First-principles data

| Formula | Symmetry | Case | Method | Remark | Result |
|---|---|---|---|---|---|
| ScRhGe | Pnma | r2SCAN structure, axes b < a < c | PBEsol + Boltzmann transport with a constant relaxation time | the same calculation in r2SCAN missed its lab check on Hall coefficients for a constant mean free path; the mean Hall coefficient's sign depends on the scattering that is assumed | ordinary low-field Hall coefficient RH for B ∥ a at 295 K (negative for electrons) 3.55 ×10⁻¹⁰ m³/C; ordinary Hall coefficient R0 at 295 K in a weak field parallel to b (negative for electron-like carriers) 2.18 ×10⁻¹⁰ m³/C; low-field ordinary Hall coefficient RH at 295 K for B ∥ c -3.78 ×10⁻¹⁰ m³/C; ordinary ⟨RH⟩ (295 K, B → 0, orientation average) 0.650 ×10⁻¹⁰ m³/C |
| H2Li2Pd | #139 | r2SCAN structure | PBEsol + Boltzmann transport with a constant mean free path | the same calculation in r2SCAN missed its lab check; so anisotropic that a polycrystal's value can lie far from the mean | ordinary low-field Hall coefficient RH for B ∥ a at 295 K (negative for electrons) -5.14 ×10⁻¹⁰ m³/C; low-field ordinary Hall coefficient RH at 295 K for B ∥ c -6.01 ×10⁻¹⁰ m³/C; ordinary ⟨RH⟩ (295 K, B → 0, orientation average) -5.43 ×10⁻¹⁰ m³/C |
| GaHfNi | #189 | r2SCAN structure | HSE06 + Boltzmann transport with a constant mean free path | the same calculation in r2SCAN missed its lab check; may not be converged; so anisotropic that a polycrystal's value can lie far from the mean; numerically unsure, as it hardly conducts in one direction | ordinary low-field Hall coefficient RH for B ∥ a at 295 K (negative for electrons) 0.009 ×10⁻¹⁰ m³/C; low-field ordinary Hall coefficient RH at 295 K for B ∥ c 8.08 ×10⁻¹⁰ m³/C; ordinary ⟨RH⟩ (295 K, B → 0, orientation average) 2.70 ×10⁻¹⁰ m³/C |
| kotulskite (palladium monotelluride) | #194 | r2SCAN structure | HSE06 + Boltzmann transport with a constant mean free path | the same calculation in r2SCAN missed its lab check; the mean Hall coefficient's sign depends on the scattering that is assumed | ordinary low-field Hall coefficient RH for B ∥ a at 295 K (negative for electrons) -0.645 ×10⁻¹⁰ m³/C; low-field ordinary Hall coefficient RH at 295 K for B ∥ c -3.36 ×10⁻¹⁰ m³/C; ordinary ⟨RH⟩ (295 K, B → 0, orientation average) -1.55 ×10⁻¹⁰ m³/C |